Calculated properties

elementary step CH₃CH(CH₃)O* → CH₃C(CH₃)O* + H* at the Si/Ti-terminated (0001) surface of Ti₅Si₃ by harmonic transition-state theory on optB88-vdW//rev-vdW-DF2 (remark: the same calculation in rev-vdW-DF2 missed its lab check on barriers; the program warned about an electronic state; the barrier may be too low, as DFT didn't follow the whole path) → log10(k_1/s⁻¹), forward step, T = 200 °C 2.1, log10(k_1/s⁻¹), forward step, T = 300 °C 3.9, log10(k_1/s⁻¹), forward step, T = 400 °C 5.2, log10 of the backward rate constant in site⁻¹ s⁻¹ at 300 °C and unit coverages -1.0
the reaction SiH3Cl* → SiH2Cl* + H* on Si-terminated CoSi2(111) precovered with 6.3 CH2CHCH2 per nm², 1.12 nm² cell by harmonic transition-state theory on rev-vdW-DF2 (remark: this method missed its lab check on clean surfaces' barriers; the surface itself rearranges; the barrier may be too high, as the path starts above the reactants' lowest state; the layer rearranges into a higher form than its reference, and a lower one may exist; the search may have missed a lower arrangement of the layer; a lower path may have been missed; DFT didn't follow the whole path) → log10(k_1/s⁻¹), forward step, T = 200 °C -11.2, log10(k_1/s⁻¹), forward step, T = 300 °C -7.4, log10(k_1/s⁻¹), forward step, T = 400 °C -4.7
the reaction Co(CH2CHCH2)(CO)3* + O* → Co(CH2CHCH2)(CO)2* + CO2* on Co(0001) by harmonic transition-state theory on optB88-vdW//rev-vdW-DF2 (remark: the same calculation in rev-vdW-DF2 missed its lab check on barriers; a ligand is bound by another atom than usual; the saddle is only one stage's, and another may be higher; DFT didn't follow the whole path) → log₁₀(k_1/s⁻¹), forward step, per site with θ = 1 for each adsorbed reactant, T = 200 °C -2.7, log₁₀(k_1/s⁻¹), forward step, per site with θ = 1 for each adsorbed reactant, T = 300 °C 0.0, log₁₀(k_1/s⁻¹), forward step, per site with θ = 1 for each adsorbed reactant, T = 400 °C 1.9
the reaction Al(dmap)* → Al* + dmap* on Al/Cu-terminated η2-CuAl(001) (axes b < c < a), dmap: 1-dimethylamino-2-propoxide by harmonic transition-state theory on rev-vdW-DF2 (remark: this method missed its lab check on barriers; DFT didn't follow the whole path) → log10(k_1/s⁻¹), forward step, T = 200 °C -0.3, log10(k_1/s⁻¹), forward step, T = 300 °C 2.1, log10(k_1/s⁻¹), forward step, T = 400 °C 3.7, log10 of the backward rate constant in site⁻¹ s⁻¹ at 300 °C and unit coverages 4.3